Computed values

compound, symmetry, system, method, remark, result
Cr₂Rh₄Ga₇, R3̄m, -, DFT (r2SCAN), -, theoretical band gap 0.00 eV
ZnSn₂O₅, Cmcm, -, hybrid DFT (HSE06), -, formation enthalpy -1.58 eV atom⁻¹
K3Na3CaMn12Ga4As12Te4, P-3m1, -, DFT (r2SCAN), -, formation enthalpy -0.61 eV atom⁻¹
CaMgZn₄Al₄Ge₄, P3̄m1, -, DFT (r2SCAN), -, theoretical band gap 0.00 eV
AgAlSnSe₄, I4̄, -, r2SCAN+rVV10, -, net magnetization 0.00 Bohr magnetons per atom
Cu2InGaO4, P-3m1, -, hybrid DFT (HSE06), -, theoretical lowest direct bandgap 3.02 eV; mass density 6.32 g cm⁻³; E_compound − E_competing phases 53 meV per atom
Pt₃Al₅Ge, P3m1, -, DFT (r2SCAN), -, "logarithmic average phonon frequency ω_log 15.0 meV; λL (clean limit, r2SCAN) 36 nm; intrinsic coherence length ξ0 from r²SCAN 1592 nm; twice the first moment of the Eliashberg function α²F(ω) in r2SCAN 230 meV²"
Ca₂OBr₂ (0 0 1) surface, Pnma, -, DFT (r2SCAN), -, VBM depth below vacuum 6.42 eV
CuSc₃O₅, Pbam, -, r2SCAN+U, -, average volume per atom 12.0 A^3/atom
Mo2Tc, P-3m1, (11-22) surface, r2SCAN+rVV10, -, surface energy per unit area 3.48 J m-2
OsGaAl, Fdd2, -, "Meep, on r2SCAN with the gap of HSE06", -, wire-grid polarisation extinction ratio for 365 nm light 33.4 dB; 365 nm transmittance as a wire-grid polarizer 60 %
Cs₆Lu₈O₁₂(O₂)₃, P1̄, -, "r2SCAN, of the electrons alone, at long wavelengths", -, refr. index 1.860; refractive index anisotropy (Δn) 0.072
WMo₂O₆, P321, -, "r2SCAN+U with independent particles and r2SCAN+U's gap, where absorption reaches 1 per μm", "by direct transitions alone, 0.13 eV above the indirect gap", absorption onset (α = 1 μm⁻¹) 1.70 eV
Ag₄Sn, R3̄m, -, r2SCAN+rVV10, -, formation enthalpy 0.03 eV atom⁻¹
ordered InGe₁.₅Si₀.₅S, P3m1, -, r2SCAN+rVV10, -, formation enthalpy -0.33 eV atom⁻¹
2H-SnS2, P-3m1, carriers: holes, "PBEsol, with the gap widened to HSE06's", -, optical dielectric constant ε∞ with the gap opened to match HSE06 7.2; static permittivity εs (HSE06-corrected band gap) 14.8
AlTi₄N₅, P3m1, "wavelength: 800, thickness: 10", "r2SCAN, from the optical spectrum", -, intraband plasma energy ħω_p 3.97 eV
SrCuP3, P212121, -, hybrid DFT (HSE06), -, theoretical lowest direct bandgap 1.55 eV
HfBeBC, P3̄m1, -, DFT (r2SCAN), -, bulk modulus B 233 GPa
NaYHf₂N₄, R3̄m, temperature: 300, "Boltzmann equation in PET-MAD, on a structure that the potential relaxed and DFT didn't", -, "coherence (tunnelling) conductivity normalised to total κL at 300 K (BTE, MLIP force constants) 2.42 %; fractional four-phonon scattering rate Γ4/Γ_tot of heat-carrying phonons at 300 K from the Boltzmann transport equation (BTE) using an ML interatomic potential 7.8 %; Λ50 at 300 K (phonon BTE, MLIP) 19.9 nm; κph(300 K) along a from Boltzmann transport with a machine-learned force field 13.76 W m⁻¹ K⁻¹; MLIP-BTE κl ∥ b at 300 K 13.76 W m⁻¹ K⁻¹; lattice thermal conductivity κL in the c direction at 300 K from the phonon BTE with a machine learning interatomic potential 3.13 W m⁻¹ K⁻¹"
TlGdTi2O6, Cmc21, -, derived from displacements and Berry phases for the dielectric response (r2SCAN), -, mean infrared-active phonon frequency 197 cm⁻¹
ordered Hf₀.₅Ti₀.₅O₂, I4̄m2, -, hybrid DFT (HSE06), -, theoretical lowest direct bandgap 4.07 eV
NbWO4F2, P4/mmm, -, optB86b-vdW, -, formation enthalpy -2.56 eV atom⁻¹
aluminum tetraoxycarbide (Al₄CO₄), Cmc2₁, -, DFT (r2SCAN), -, "lattice thermal conductivity κa at 300 K from r2SCAN BTE calculations 59.75 W m⁻¹ K⁻¹; r2SCAN lattice thermal conductivity κL in the b direction at 300 K from the phonon Boltzmann equation 37.10 W m⁻¹ K⁻¹; lattice thermal conductivity along [001] at 300 K obtained by solving the BTE with r2SCAN force constants 46.35 W m⁻¹ K⁻¹; r2SCAN BTE mean free path Λ50 at 50% thermal conductivity accumulation at 300 K 201.1 nm; isotope-pure κph at T = 300 K, averaged over directions (BTE, r2SCAN) 47.82 W m⁻¹ K⁻¹; τ_4ph⁻¹/τ_tot⁻¹ for heat-carrying modes (r2SCAN-BTE, T = 300 K) 3.2 %"
lead diselenide (PbSe₂), I4/mcm, (2 1 3) surface, r2SCAN+rVV10, -, surface energy per unit area 0.47 J m-2
MgAlNOF₆, Imma, -, BSE on r2SCAN, -, N K-edge linear dichroism 26.04 Mb; energy of the first N K-edge peak below the conduction band minimum (BSE) 8.8 eV
wurtzite boron antimonide, -, -, DFT (r2SCAN), -, net magnetization 0.00 Bohr magnetons per atom
Hf₃Zr₂C₂, P2₁/m, -, DFT (r2SCAN), -, average volume per atom 17.4 A^3/atom
ordered Sn₀.₇₅Ge₀.₂₅ (2 1 0) surface, P4̄m2, -, DFT (r2SCAN), -, surface energy per unit area 0.73 J m-2
Pa2ReC2, I4/mmm, -, DFT (r2SCAN), -, bulk modulus B 188 GPa
h-ditungsten trinitride, -, -, DFT (r2SCAN), -, average volume per atom 11.5 A^3/atom
ordered Hg₀.₁₂₅Cd₀.₈₇₅S₂, R3̄, "temperature: 900, bands: hse06, carriers: electrons, doping: 19", "AMSET without the carriers' screening of phonons (r2SCAN's bands fitted to HSE06's, with spin-orbit coupling)", -, "Seebeck coefficient calculated with AMSET at 900 K and an electron concentration of 10¹⁹ cm⁻³ -464 μV/K; AMSET-calculated power factor (PF) at 900 K, maximised over electron concentration 2.6 μW/(cm K²); AMSET power factor at 900 K and optimal electron doping along the most favourable axis 2.8 μW/(cm K²); ratio of the maximum n-type power factor along the best axis to the worst-axis power factor at the same carrier concentration (AMSET, 900 K) 1.2; zT_max (n-type, 900 K, assumed κ_lat) 0.21"